Calculated properties

Ni6PdPt (P4/mmm) by GGA-PBE -> net moment 0.6 μB per atom
cubic cesium tin tribromide (Pm-3m) by r2SCAN meta-GGA -> electronic permittivity by r2SCAN 6.84
FeNiP (P-62m) by r2SCAN meta-GGA -> density 7.37 g/cm³, energy above competing phases 48 meV/atom, cohesive energy 4.62 eV/atom, states at Fermi level 0.16 per eV per atom
Bi2Mn3O9 (P2/m) by r2SCAN+U (remark: the magnetic order is undecided) -> largest atomic moment 2.65 μB, magnetisation 0.47 T, lead of parallel spins over the best other order 0.0 meV per magnetic atom
ordered LuGa0.5Al0.5O3 (P2_1/c) by r2SCAN meta-GGA -> net moment 0.0 μB per atom
Ag2Ba9As2S7 (R-3m) by GGA-PBE -> volume 32 Å³ per atom
B2 ruthenium monosilicide by GGA-PBE -> volume 13 Å³ per atom
RbP3O8 (P-3) by diffusion Monte Carlo on cohesion (with LDA's fixed nodes) -> cohesive energy by diffusion Monte Carlo 5.03 eV per atom
Na2Gd2Ti3O10 (I4/mmm) by r2SCAN meta-GGA -> energy of formation -3.2 eV per atom
CuAuS (Fddd) by r2SCAN meta-GGA -> net moment 0.0 μB per atom
NaGa2H7 (P2_1/c) by r2SCAN meta-GGA -> net moment 0.0 μB per atom
Si2O3(SO4) (I-4c2) by HSE06 hybrid DFT -> theoretical least direct gap 7.35 eV, density 2.05 g/cm³, energy above competing phases 13 meV/atom